First-principles data

F2Fe2OPb2S2 (I4/mmm), -3% biaxial strain in the (001) plane | HSE06 | magnetic moment per atom: 0.89 μ_B/atom
MgSe3Te2Zn4 (R3m), -2% biaxial strain in the (0001) plane | HSE06 (remark: without LO-TO splitting) | highest-frequency Γ mode without LO–TO splitting: 322 cm^-1
AgLuS3Sr (Cmcm) | PBEsol | bulk modulus B_0: 60 GPa
rhenium sulfide selenide (P2/m) | rVV10 | softest optical mode frequency at q = 0 (negative if unstable): 17.66 cm^-1
PbRb2S3SeTh (Pm), on the lattice of K2ThPbSeS3 | r2SCAN+SOC | computed E_gap: 2.06 eV
Cu2MgO2Se2Sr2 (I4/mmm) | HSE06 | mean atomic volume: 16.9 A^3/atom
In2S3Se3Y2 (P1) | r2SCAN+D3(BJ) | electron effective mass: 0.38 m₀
ordered Nb0.5Ta0.5Al (Cmmm) | PET-OMAD-S (machine-learned potential) | softest optical mode frequency at q = 0 (negative if unstable): 78.70 cm^-1
Ba2MgAs2 (Cmc21) | PBEsol (remark: without LO-TO splitting) | highest-frequency Γ mode without LO–TO splitting: 253 cm^-1
Cs2RbKCl2F2 (P2/m) | PBEsol | mean atomic volume: 31.6 A^3/atom
F6SnZr (R-3) | r2SCAN+D3(BJ) | computed E_gap: 4.59 eV
Ga2In (I4/mmm) | rMS-RPBEl | DOS near E_F (about ±0.2 eV): 0.367 states/eV per atom | avg. Fermi velocity v_F: 12.06 10⁵ m/s